First-principles data

r²SCAN on r²SCAN+rVV10 geometries run on a-Al2O3 with OH coverage of 7.2 nm⁻², surface Al atom (bonded to 4 O, and to N of the adsorbate; 1.7 Å below the adsorbate-free surface's top heavy atom) beside intact adsorbed SiMe2(NMe2)2, areal coverage of 0.90 per square nanometer (remark: one small patch, and a learned potential made the glass; the surface is metastable, as it has a lower form) finished: Bader effective charge of aluminum in the ground state = 2.51 e, QTAIM charge of Al in the presence of the core hole, including the hole's charge = 2.88 e